DFT results

r2SCAN meta-GGA gives interstitial O near the interface of SiO2 on the polar faces of 4H-SiC (3.1 Å into the amorphous SiO2 from interface 1, the Si face, (0001), of 4H-SiC against SiO2, bonded to 1 O + 1 Si at charge 0, bonded to 2 Si at charge -2) (remark: one site in one model; shallow levels aren't counted) a favored charge state with the Fermi energy at the 4H-SiC VBM of 0.00 e and a stable charge state at the CBM of 4H-SiC of -2 e.